The reaction Hf(MeCp)2Me2 → Hf(MeCp)2Me* + Me* (Hf(MeCp)2Me2 = dimethylbis(methylcyclopentadienyl)hafnium) on a-Al2O3 (7.2 OH/nm²) (in-plane cell area 2.22 nm², pressure of the gas 10 Pa) was studied in transition-state theory on r²SCAN+rVV10 (remark: this method missed its lab check on sticking probabilities; a lower path may exist; includes a surface proton's move; one patch of a glass that a learned potential made; the product can fall back, so it assumes a further step that takes 1 s; the slab has a lower form; with estimated vibrations), where its log10 of the net rate per site in s⁻¹, ignoring competing reactions (150 °C) equals -11.5, its log10 of the net rate per site in s⁻¹, ignoring competing reactions (250 °C) equals -12.4, its log10 of the net rate per site in s⁻¹, ignoring competing reactions (350 °C) equals -13.0 and its log10 of the net rate per site in s⁻¹, ignoring competing reactions (450 °C) equals -13.4.
The reaction Ru(tmm)(CO)3 → Ru(tmm)(CO)2* + CO* (Ru(tmm)(CO)3 = tricarbonyl(trimethylenemethane)ruthenium) at a full inhibitor layer of (dimethylamino)trimethylsilane (bound by SiMe3(NMe2) → SiC5H14N* + ½ H2; 1.9 per nm²), less one molecule per cell, on Ru (0001), bare (in-plane cell area 1.57 nm², pressure of the gas 10 Pa) was studied in transition-state theory on optB88-vdW//r²SCAN+rVV10 (remark: not checked against measurements; no saddle was found; the product can fall back, so it assumes a further step that takes 1 s; the products lie above the transition state; with estimated vibrations), where its log10 of the net rate per site in s⁻¹, ignoring competing reactions (150 °C) equals -2.4, its log10 of the net rate per site in s⁻¹, ignoring competing reactions (250 °C) equals -1.9 and its log10 of the net rate per site in s⁻¹, ignoring competing reactions (350 °C) equals -1.6.